Computed values

With r2SCAN, we obtain for Sn4GeSiC2 in Pm (at 4 GPa) a volume per atom of 21 Å^3/atom.

Calculations on a 2D sheet of GdI₃ with PBEsol+U yield an electron affinity χ of 4.0 eV.

Calculations on TaMoIrRh in Pmmm with HSE06 yield a Debye temperature from elastic constants of 393.8 K.

Calculations on Cu₄GeSi₃Zr₄ in Pm (on the lattice of Zr4Ir4Si3Ge) with r2SCAN yield an average nearest-neighbor distance ⟨dNN⟩ of 2.544 Å and an average of the 4 shortest interatomic distances from the Cu site of 2.475 Å.